Simulation summary

According to rev-vdW-DF2, H abstraction from Ir(acac)3* by the Ir(111) surface to form Ir(CH₃C(O)CC(CH₃)O)(acac)2* and H* (acac: acetylacetonate) has a C-H separation at the saddle point for the dissociating bond of 1.54 Å, a ν‡ (magnitude of the imaginary frequency, fixed slab) of 846 1/cm, a net Bader charge of the adsorbate at the transition state of -0.50 e and a ZPE correction to the forward barrier of -0.17 eV. At the rev-vdW-DF2 level, the reaction Mo(PhEt)2* → Mo(cyclo[C(CHCH3)CHCHCHCHCH])(PhEt)* + H* on Mo(110) precovered with 4.6 CN per nm² (1.75 nm² cell, PhEt: ethylbenzene) shows a C-H separation at the saddle point for the dissociating bond of 1.56 Å, a ν‡ (magnitude of the imaginary frequency, fixed slab) of 835 1/cm, a net Bader charge of the adsorbate at the transition state of -0.55 e and a ZPE correction to the forward barrier of -0.16 eV.